DFT results

crystal & space group & case & theory & remark & result \\
\hline
In2ZrCl6 & No. 162 & external pressure of 4.5 GPa & r²SCAN+rVV10 & - & cell volume per atom 26 Å³ per atom \\
Cu2NiSnO4 & P2/m & spins parallel & HSE06 & - & net magnetization 0.2 Bohr magnetons per atom \\
CrMoRu6 & P-6m2 & +3% uniaxial strain along [11-20], other dimensions held & HSE06 & doubtful: this method may have relaxed the cell to another structure than the given one & DOS near EF (about ±0.2 eV) 0.762 states/eV per atom; E(ε) − E(0) 15.15 meV per atom; applied uniaxial stress (σ > 0 for tension) 13.87 GPa \\
CoPdNi & No. 44 & +1.6% (001) biaxial strain & PBEsol & - & net magnetization 0.9 Bohr magnetons per atom \\